First-principles data

H_i near the m-HfO2(001)/a-SiO2 interface, on the a-SiO2 side, 4.4 Å from interface 2, bonds: 1 O at charge +1, 1 Si at charge -1 / HISS (remark: one site in one model; shallow levels aren't counted; its depth differs with its charge) / q_stable at E_F = E_VBM of monoclinic HfO2: 1 e / lowest-formation-energy charge state for E_F at the conduction band edge of m-HfO2: -1 e